Simulation summary

When the B_Al–Sc_Al complex in 2H-aluminum nitride (charge +1, spin 1/2, about Cs symmetry, nucleus: Al with 4 N at 1.88 to 1.90 Å, 4.61 Å from the atom with the most spin, mean of 2 alike) is calculated with DD-PBE0 on HSE06 geometries (remark: the isotropic part lacks core polarization), the ²⁷Al isotropic hyperfine coupling constant is 3.65 MHz and the b(²⁷Al) = (A_∥ − A_iso)/2 is 1.19 MHz.